Relaxed structures from a DFT study of these cases:
- the reaction Zn(PEt3)* + PEt3(g) → Zn(PEt3)2* at a top Zn atom (originally bonded to 4 Cl) on δ-ZnCl2(100)
- the reaction Zn(PEt3)2* + 2 Cl* → Zn vacancy + ZnCl2(PEt3)2(g) at a top Zn atom (originally bonded to 4 Cl) on δ-ZnCl2(100)
- the reaction Zn* + 2 Cl* → Zn vacancy + ZnCl2(g) at a top Zn atom (originally bonded to 4 Cl) on δ-ZnCl2(100)
- the reaction Zn* + 2 Cl* + 2 PEt3(g) → Zn vacancy + ZnCl2(PEt3)2(g) at a top Zn atom (originally bonded to 4 Cl) on δ-ZnCl2(100)
- the vacancy left by removing a top Zn atom (originally bonded to 4 Cl) and 2 Cl on δ-ZnCl2(100)
- the etch reaction ZnCl2(s) + 2 PEt3(g) → ZnCl2(PEt3)2(g) of bulk ZnCl2 (Pna21)
- a top Zn atom (originally bonded to 4 Cl) carrying 1 PEt3 on δ-ZnCl2(100)
- a top Zn atom (originally bonded to 4 Cl) carrying 2 PEt3 on δ-ZnCl2(100)

They can include metastable forms and reference structures, such as a clean host or a free molecule. Learned potentials proposed many of the starting structures, and made any amorphous part.

A slab (C12Cl48H30P2Zn24), relaxed in r2SCAN+rVV10 with the first 25 atoms held:
116
Lattice="14.2558 0 0 6.3256 12.7756 0 0 0 30" pbc="T T F"
Cl 6.195 4.799 6
Cl 2.006 2.344 6.452
Cl 12.91 4.214 7.251
Cl 17.442 6.959 7.283
Cl 15.6 10.086 7.442
Zn 5.166 5.854 7.519
Cl 10.482 6.869 7.508
Cl 8.412 10.094 7.647
Cl 7.174 0.684 7.755
Zn 14.795 3.113 7.762
Cl 14.066 0.387 8.644
Zn 17.054 8.763 8.643
Zn 15.07 12.024 8.582
Zn 12.102 5.801 8.713
Zn 9.831 8.683 8.748
Cl 10.554 0.621 8.873
Cl 4.771 3.65 9.021
Cl 8.427 3.988 9.052
Cl 6.236 7.026 9.148
Cl 18.858 10.069 9.106
Zn 7.963 11.846 9.054
Zn 6.776 2.445 9.185
Cl 13.71 7.322 9.242
Cl 11.514 10.148 9.256
Cl 3.399 0.429 9.473
Zn 18.563 12.202 9.758
Cl 15.347 3.515 9.919
Zn 3.112 2.539 10.247
Zn 7.912 5.889 10.186
Cl 11.518 4.454 10.441
Zn 13.229 9.232 10.424
Cl 16.624 7.612 10.581
Cl 14.722 10.986 10.579
Cl 9.377 7.559 10.686
Cl 7.777 10.727 11.041
Cl 6.257 1.263 11.059
Cl 18.744 12.462 12.023
Cl 7.081 5.261 12.215
Cl 5.461 8.478 12.192
Cl 9.412 2.42 12.271
Cl 14.465 5.759 12.311
Cl 3.536 3.086 12.436
Zn 12.375 4.919 12.476
Zn 17.516 8.135 12.577
Cl 12.969 9.128 12.687
Zn 7.393 1.523 12.999
Zn 8.702 11.415 13.005
Cl 1.166 0.508 13.518
Cl 10.911 6.283 13.541
Cl 16.364 9.874 13.463
Cl 12.668 3.046 13.71
Cl 10.798 11.78 13.738
Zn 17.947 11.412 13.894
Cl 14.209 12.395 13.913
Cl 3.255 6.48 14.143
Cl 8.423 9.406 14.107
Zn 10.564 2.334 14.192
Zn 6.359 8.505 14.243
Zn 2.646 2.085 14.28
Zn 7.676 4.76 14.365
Zn 15.397 5.656 14.368
Zn 12.274 7.869 14.44
Cl 6.358 2.912 14.51
Cl 11.073 0.384 15.292
Cl 5.084 10.142 15.294
Cl 15.637 3.678 15.416
Cl 9.485 3.901 15.522
Cl 6.795 6.609 15.476
Cl 14.044 6.979 15.638
H 14.168 10.543 15.604
Cl 3.853 1.374 16.027
Cl 11.177 8.987 16.02
H 7.131 11.815 15.97
H 7.592 0.917 16.135
Zn 10.828 11.627 16.127
H 1.478 0.466 16.718
H 8.257 9.101 16.671
C 14.117 10.497 16.693
H 13.614 9.56 16.934
C 7.428 12.24 16.931
H 16.071 9.661 16.966
H 16.066 11.42 16.995
C 7.517 0.631 17.183
P 12.954 11.806 17.23
C 15.511 10.535 17.305
H 13.362 0.09 17.396
H 8.535 0.431 17.533
P 8.865 11.254 17.489
H 5.864 1.961 17.667
C 8.195 9.551 17.662
H 7.462 2.66 17.875
H 7.134 9.662 17.901
C 6.235 12.305 17.877
C 6.878 1.747 18.004
H 5.836 11.319 18.118
H 9.913 8.456 18.421
H 15.486 10.509 18.397
H 8.364 7.677 18.689
C 8.872 8.643 18.682
H 0.157 0.039 18.809
H 4.013 0.793 18.836
H 11.611 9.692 18.873
H 2.303 1.129 18.987
C 12.807 11.504 19.041
H 6.854 1.516 19.07
H 13.309 9.393 19.188
C 9.13 11.797 19.224
C 3.11 0.508 19.376
C 12.48 10.064 19.417
H 12.047 12.189 19.422
H 13.754 11.816 19.494
H 9.939 11.189 19.634
H 8.829 9.049 19.693
H 8.228 11.528 19.782
H 3.25 0.758 20.429
H 12.273 9.983 20.485

A slab (C12Cl48H30P2Zn24), relaxed in r2SCAN+rVV10 with the first 25 atoms held:
116
Lattice="14.2558 0 0 6.3256 12.7756 0 0 0 30" pbc="T T F"
Cl 6.195 4.799 6
Cl 2.006 2.344 6.452
Cl 12.91 4.214 7.251
Cl 17.442 6.959 7.283
Cl 15.6 10.086 7.442
Zn 5.166 5.854 7.519
Cl 10.482 6.869 7.508
Cl 8.412 10.094 7.647
Cl 7.174 0.684 7.755
Zn 14.795 3.113 7.762
Cl 14.066 0.387 8.644
Zn 17.054 8.763 8.643
Zn 15.07 12.024 8.582
Zn 12.102 5.801 8.713
Zn 9.831 8.683 8.748
Cl 10.554 0.621 8.873
Cl 4.771 3.65 9.021
Cl 8.427 3.988 9.052
Cl 6.236 7.026 9.148
Cl 18.858 10.069 9.106
Zn 7.963 11.846 9.054
Zn 6.776 2.445 9.185
Cl 13.71 7.322 9.242
Cl 11.514 10.148 9.256
Cl 3.399 0.429 9.473
Zn 18.568 12.202 9.762
Cl 15.372 3.578 9.904
Zn 3.11 2.539 10.236
Zn 7.928 5.902 10.172
Zn 13.26 9.248 10.384
Cl 11.506 4.565 10.54
Cl 16.598 7.665 10.613
Cl 14.732 11.017 10.59
Cl 9.375 7.581 10.701
Cl 7.428 10.617 10.898
Cl 6.291 1.294 11.081
Cl 18.757 12.499 12.027
Cl 7.15 5.209 12.203
Cl 9.404 2.131 12.329
Cl 5.435 8.395 12.258
Cl 3.389 2.865 12.486
Cl 14.529 5.78 12.5
Zn 12.428 4.983 12.572
Cl 12.921 9.209 12.629
Zn 17.465 8.098 12.653
Cl 10.546 11.898 12.661
Zn 8.433 11.13 12.828
Zn 7.358 1.398 13.097
Cl 16.402 9.915 13.522
Zn 3.318 0.971 13.705
Cl 12.694 3.034 13.715
Cl 1.152 0.174 13.838
Cl 11.064 6.385 13.751
Zn 18.064 11.391 13.898
Cl 8.532 9.247 14.088
Zn 10.627 2.293 14.199
Cl 3.273 6.456 14.197
Cl 13.715 12.279 14.167
Zn 6.414 8.439 14.27
Zn 7.682 4.737 14.363
Cl 6.355 2.914 14.531
Zn 12.546 7.967 14.461
Zn 15.459 5.476 14.594
Cl 10.989 0.304 15.298
Cl 5.257 10.201 15.285
Cl 9.522 3.889 15.474
Cl 6.788 6.544 15.506
Cl 15.721 3.61 15.647
Cl 14.22 7.135 15.727
Cl 4.22 0.81 15.788
Cl 11.466 9.398 15.928
H 14.845 10.922 15.994
H 8.062 0.928 16.336
H 7.766 11.317 16.427
Zn 11.35 11.599 16.752
H 1.823 0.168 16.902
H 8.994 8.589 16.916
H 14.177 9.733 17.081
C 14.691 10.697 17.052
H 16.663 9.894 17.31
C 7.906 11.957 17.303
C 7.942 0.809 17.414
H 7.394 9.147 17.408
H 6.16 2.044 17.519
H 20.062 12.331 17.529
P 13.499 11.946 17.643
H 7.664 2.903 17.805
C 8.344 8.752 17.774
C 16.021 10.632 17.795
H 16.55 11.586 17.771
H 8.944 0.765 17.852
C 7.138 1.967 17.995
P 9.409 11.349 18.141
H 8.141 7.782 18.23
C 6.642 12.009 18.152
H 6.382 11.035 18.572
H 4.449 1.184 18.845
H 2.728 1.516 18.827
C 8.983 9.688 18.793
H 15.9 10.33 18.837
H 6.737 12.725 18.97
H 7 1.875 19.075
H 9.905 9.251 19.186
C 3.524 1.047 19.407
H 12.025 10.052 19.365
H 13.698 9.551 19.528
C 13.428 11.71 19.46
H 8.317 9.843 19.649
C 9.566 12.348 19.67
C 12.974 10.304 19.842
H 14.415 11.933 19.878
H 12.74 12.461 19.857
H 8.645 12.221 20.247
H 3.619 1.592 20.348
H 10.368 11.892 20.259
H 12.844 10.215 20.922

A slab (C12Cl48H30P2Zn24), relaxed in r2SCAN+rVV10 with the first 25 atoms held:
116
Lattice="14.2558 0 0 6.3256 12.7756 0 0 0 30" pbc="T T F"
Cl 6.195 4.799 6
Cl 2.006 2.344 6.452
Cl 12.91 4.214 7.251
Cl 17.442 6.959 7.283
Cl 15.6 10.086 7.442
Zn 5.166 5.854 7.519
Cl 10.482 6.869 7.508
Cl 8.412 10.094 7.647
Cl 7.174 0.684 7.755
Zn 14.795 3.113 7.762
Cl 14.066 0.387 8.644
Zn 17.054 8.763 8.643
Zn 15.07 12.024 8.582
Zn 12.102 5.801 8.713
Zn 9.831 8.683 8.748
Cl 10.554 0.621 8.873
Cl 4.771 3.65 9.021
Cl 8.427 3.988 9.052
Cl 6.236 7.026 9.148
Cl 18.858 10.069 9.106
Zn 7.963 11.846 9.054
Zn 6.776 2.445 9.185
Cl 13.71 7.322 9.242
Cl 11.514 10.148 9.256
Cl 3.399 0.429 9.473
Zn 18.567 12.202 9.763
Cl 15.373 3.563 9.907
Zn 3.118 2.539 10.245
Zn 7.925 5.899 10.177
Zn 13.259 9.249 10.386
Cl 11.525 4.516 10.512
Cl 16.6 7.654 10.611
Cl 14.731 11.019 10.589
Cl 9.379 7.578 10.698
Cl 7.426 10.611 10.892
Cl 6.297 1.308 11.086
Cl 18.722 12.49 12.034
Cl 7.16 5.245 12.229
Cl 5.424 8.402 12.269
Cl 9.39 2.207 12.351
Cl 3.426 2.897 12.486
Zn 12.438 4.917 12.546
Cl 14.534 5.734 12.49
Cl 12.949 9.194 12.633
Zn 17.455 8.076 12.658
Cl 10.549 11.922 12.673
Zn 8.424 11.192 12.801
Zn 7.344 1.459 13.113
Cl 16.373 9.886 13.53
Cl 1.147 0.267 13.749
Zn 3.336 1.013 13.73
Cl 11.044 6.334 13.67
Cl 12.683 3.007 13.754
Zn 18.004 11.392 13.901
Cl 8.492 9.341 14.121
Cl 13.729 12.323 14.144
Zn 10.596 2.308 14.237
Cl 3.273 6.439 14.204
Zn 6.391 8.484 14.281
Zn 7.684 4.777 14.395
Zn 12.541 7.883 14.408
Cl 6.336 2.965 14.556
Zn 15.469 5.427 14.581
Cl 10.921 0.298 15.309
Cl 5.209 10.223 15.296
Cl 9.509 3.911 15.518
Cl 6.84 6.616 15.542
Cl 15.77 3.56 15.625
Cl 14.187 7.05 15.714
Cl 4.254 0.772 15.8
Cl 11.412 9.273 15.86
H 14.847 11.116 16.004
H 7.599 11.617 16.189
H 7.641 0.968 16.46
Zn 11.214 11.46 16.712
H 14.119 9.758 16.817
H 1.853 0.306 16.929
H 8.435 9.084 16.942
C 14.617 10.716 16.993
C 7.794 12.086 17.158
H 16.537 9.814 17.274
H 20.017 12.718 17.404
C 7.512 0.797 17.533
P 13.33 11.825 17.672
H 6.632 1.382 17.818
C 15.889 10.51 17.81
P 9.164 11.126 17.892
H 16.446 11.436 17.947
H 9.643 0.745 17.972
C 8.523 9.416 17.981
C 6.514 12.176 17.98
H 8.888 2.316 18.17
H 6.098 11.196 18.213
C 8.74 1.246 18.318
H 10.37 8.334 18.337
H 7.509 9.467 18.389
H 8.911 7.448 18.756
C 9.377 8.434 18.774
H 15.689 10.081 18.793
H 6.669 12.72 18.914
H 4.253 0.635 19.138
H 2.551 1.046 19.227
H 13.535 9.292 19.296
H 11.859 9.804 19.292
H 8.634 1.068 19.39
C 13.273 11.448 19.463
C 9.295 11.718 19.62
C 3.327 0.427 19.679
C 12.837 10.009 19.729
H 9.481 8.734 19.819
H 14.26 11.639 19.892
H 12.582 12.16 19.925
H 10.058 11.117 20.119
H 8.347 11.521 20.131
H 3.458 0.752 20.712
H 12.776 9.812 20.801
